First-principles data

| Formula | Space group | Method | Result |
|---|---|---|---|
| AlGa4P5 | Imm2 | GFN1-xTB (tight binding) | shear modulus (Hill average) 38.60 GPa; Young's modulus (Hill average) 97.57 GPa; Poisson's ratio (Hill average) 0.264; Vickers hardness (empirical estimate) 5.828 GPa |
| Cs4AgAu3O4 | Fmm2 | GGA-PBEsol | shear modulus (Hill average) 9.67 GPa; Young's modulus (Hill average) 25.79 GPa; highest zone-centre vibration of the computed cell 539.4 cm⁻¹; energy of mixing from CsAuO and CsAgO in the I4/mmm structure -4.019 meV/atom; Poisson's ratio (Hill average) 0.333; longitudinal speed of sound in a polycrystal 2.375 km/s |